Calculated properties

freestanding HfO2 membrane with (100) faces and 6 cation layers, derived from the polar oIII polymorph (Pca2_1), polar axis c, 1×2 cell, bare, doped with 1 Ta for Hf and 1 N for O per 51 Å² cell, dopants in the middle layers / r2SCAN+rVV10 (remark: not checked against measurements; the doped film is only metastable) / solution energy, taking up monoclinic TaON and giving off monoclinic HfO2: 0.572 eV per Ta / magnitude of the dopant-induced change in the vacuum potential step across the slab: 0.05 eV
monoclinic hafnium oxide, complex of an In dopant on a Hf site and a C dopant on an O site, charge state +3, at the O site coordinated by 3 Hf at 2.04–2.14 Å / r²SCAN (remark: such values missed their lab check, which had only other elements) / initial-state Hf 4f core-level binding energy shift relative to the pristine crystal for an atom 3.0 Å from the defect center: 0.94 eV / initial-state Hf 4f core-level binding energy shift relative to the pristine crystal for an atom 3.5 Å from the defect center: 0.80 eV / initial-state Hf 4f core-level binding energy shift relative to the pristine crystal for an atom 3.9 Å from the defect center: 0.45 eV
alpha-quartz germanium dioxide, complex of a P dopant on a Ge site and an Al dopant on a Ge site, charge 0, C1 symmetry, local vibrational mode: the 2nd highest of 12, mainly a stretch of O-P / r²SCAN (remark: its lab check passed, but had no case like this) / harmonic wavenumber shift Δν for ¹⁸O-for-¹⁶O substitution at one oxygen atom 1.55 Å from the defect's phosphorus: -44.1 cm^-1
polar Pca2₁ HfO2 with cation-site fractions of 6.25% Ba and 12.5% Nb, fully relaxed (zero stress), one Hf26Nb4Ba2O64 SQS realization, single ferroelectric domain, Voigt axes 1 ∥ long lattice vector and 3 ∥ P counted from fluorite / PBEsol (remark: not checked against measurements) / piezoelectric constant e33: -1.43 C/m2 / piezoelectric constant e31: -2.27 C/m2 / piezoelectric constant e32: -2.10 C/m2 / piezoelectric constant e15: -0.36 C/m2 / piezoelectric constant e24: 0.59 C/m2
antipolar orthorhombic (Pbca) HfO2 with Al on 6.25% of the cation sites and Ta on 6.25% of the cation sites, clamped to the polar phase's (001) plane at -2% biaxial strain, in its own lowest orientation, one quasi-random Hf28Al2Ta2O64 cell / HSE06 on r2SCAN+rVV10 geometries (remark: not checked against measurements) / theoretical Eg (counting any defect levels): 5.27 eV
Si3N4 capped with SiO2, Si atom (bonded to 4 N at 1.66 to 1.74 Å; 3.1 Å from the defect's centre; 6.8 Å into the amorphous Si3N4 from the other interface) at an N vacancy (charge -3; 4.6 Å into the amorphous Si3N4 from the interface) in a stack / HSE06 (remark: one small model of the interface; atoms move off their sites) / ground-state intrinsic atomic orbital (IAO) charge on the silicon atom: 1.49 e
reaction Al(CH3CH(CH2)CH3)(Cp)* → Al(CH3CH(CH2)CH3)* + (Cp)* on Al/Cu-terminated η2-CuAl(001) (axes b < c < a) / harmonic transition-state theory on RPBE//rev-vdW-DF2 / log10(kf/s⁻¹) at 200 °C: 9.7 / log10(kf/s⁻¹) at 300 °C: 10.0 / log10(kf/s⁻¹) at 400 °C: 10.1 / log10(k_rev/s⁻¹) at 300 °C, per site at unit coverages: 4.9
V_O defect in amorphous In-Ga-Zn oxide, In/Ga/Zn = 1/4/1, sample #5, 174 atoms / DD-PBE0 + transition-state theory with r2SCAN prefactors (remark: a learned potential made the glass; not checked against measurements) / log10 of the diffusion pre-exponential factor D0 in cm²/s, charge state +2, 100 to 400 °C: -0.3
amorphous gallium-zinc oxide (2:1 Ga:Zn), O atom (bonded to 3 Ga; 3.61 Å from the defect) at an O vacancy (charge +2; the missing O was bonded to 2 Ga and 1 Zn; nearest metals Zn at 2.2 Å, Ga at 2.7 Å, Ga at 3.3 Å, Ga at 3.5 Å and Zn at 3.5 Å) / HSE06 on r2SCAN geometries (remark: such values missed their lab check; a learned potential made the glass) / ¹⁷O quadrupole coupling C_Q (eQV_zz/h): 6.19 MHz
ferroelectric Pca2_1 Hf0.5Zr0.5O2(001) film sandwiched between Mo(110) electrodes under short-circuit conditions, 8 cation planes thick, ordered alloy, bcc Mo strained to fit the film, abrupt single-domain model, polarization counted from cubic fluorite, with Hf in place of all the outermost cations at its top interface, polarized away from the top interface / RPBE on r2SCAN+rVV10 geometries (remark: not checked against measurements) / out-of-plane electric field in the film (negative when opposite to the polarization): 0.5 MV/cm
hexagonal lanthanum oxide, complex of an interstitial H atom and a Si dopant on a La site, charge 0, Cs symmetry, local vibrational mode: the 6th highest of 7 / r²SCAN (remark: its lab check passed, but had no case like this) / ω_harm: 792 cm^-1 / ω_harm (defect ²⁸Si → ³⁰Si): 788 cm^-1 / harmonic wavenumber after ¹⁶O → ¹⁸O isotopic substitution of one oxygen atom 1.68 Å from the defect's silicon: 779 cm^-1
amorphous InGaZnO_x (In/Ga/Zn molar ratio 4/1/1), In atom (bonded to 5 O at 2.05 to 2.19 Å) (the higher in coupling of 2 such), sample 5, generated by quenching, no defect introduced / r²SCAN (remark: such values missed their lab check, which had only other elements; a learned potential made the glass) / ¹¹⁵In C_Q: 248 MHz / electric-field-gradient (EFG) asymmetry η: 0.11
gaseous [AlBr3]2, name: aluminium tribromide dimer / G0W0@ωB97X-D3(BJ)//ωB97X-D3(BJ) (remark: not checked against measurements) / EB of occupied level 8 (numbered from the HOMO, degenerate levels grouped): 14.1 eV / EB of occupied level 9 (numbered from the HOMO, degenerate levels grouped): 15.8 eV / EB of occupied level 10 (numbered from the HOMO, degenerate levels grouped): 24.2 eV / EB of occupied level 11 (numbered from the HOMO, degenerate levels grouped): 25.4 eV / EB of occupied level 12 (numbered from the HOMO, degenerate levels grouped): 25.9 eV
amorphous InGaZnO_x (In/Ga/Zn molar ratio 1/2/1), Ga atom (with a share of the trapped electrons; neighbours O at 1.88, 1.90 and 1.93 Å; nearest metal In at 2.70 Å; 1.42 Å from the defect) at an O vacancy (charge 0; the missing O was bonded to 1 In and 3 Ga; nearest metals Ga at 1.4 Å, In at 2.0 Å, Ga at 2.3 Å, Ga at 2.6 Å and Ga at 3.5 Å) / r2SCAN ΔSCF (remark: not checked against measurements; a learned potential made the glass) / ΔBE(Ga 2p) relative to the Ga mean in the defect-free film: -0.23 eV
Sc substituting for one Co atom at a depth of 3.0 Å in Co/Si-terminated CoSi(100) / r2SCAN+rVV10 on rescaled rev-vdW-DF2 geometries (remark: the same calculation in rev-vdW-DF2 missed its lab check on pure metals; the slab may have a lower magnetic state; the clean slab may be magnetic) / E_sub (Sc from Sc(s), Co to FM Co(s)): 1.31 eV
amorphous gallium-zinc oxide (1:1 Ga:Zn), Ga atom (bonded to 4 O; to 5 O without the defect; 2.23 Å from the defect) at an O vacancy (charge +2; the missing O was bonded to 1 Ga and 3 Zn; nearest metals Ga at 2.2 Å, Zn at 2.7 Å, Zn at 2.8 Å, Zn at 2.8 Å and Zn at 3.1 Å) / HSE06 on r2SCAN geometries (remark: such values missed their lab check; a learned potential made the glass; includes a lasting rearrangement of the glass) / ⁷¹Ga QCC (C_Q): 20.2 MHz